formula	space group	case	method	remark	surface energy σ [J/m²]
Pd4Ni3	C2/m, No. 12	(001) facet	DFT (r2SCAN)	-	1.87
ordered Ta0.5Nb0.5C	P63/mmc, No. 194	(20-21) facet	DFT (r2SCAN)	-	2.62
Sc2Rb2Te3S	R3m, No. 160	(01-18) facet	r2SCAN+rVV10	-	0.36
CaReO4	I41/a	(001) surface	DFT (r2SCAN)	-	0.52
Hf3O3N2	Cmcm, No. 63	(110) facet	DFT (r2SCAN)	-	1.21
Heusler AlTaRu2	Fm-3m, No. 225	(111) facet	DFT (r2SCAN)	-	3.50
La6Zn2O6Te2Se3	Imm2	(001) surface, another cut	DFT (r2SCAN)	may be polar	1.47
SrLa2O4	Fd-3m	(111) surface	DFT (r2SCAN)	-	1.04
Ru5Si	P-62m, No. 189	(10-10) facet	DFT (r2SCAN)	-	2.56
CaAs2	P21/m, No. 11	(011) facet	r2SCAN+rVV10	-	0.71
Ta7Ga2	I4/mmm	(001) surface	DFT (r2SCAN)	-	0.93
Cu3Mg	R3m, No. 160	(0001) facet	DFT (r2SCAN)	-	1.38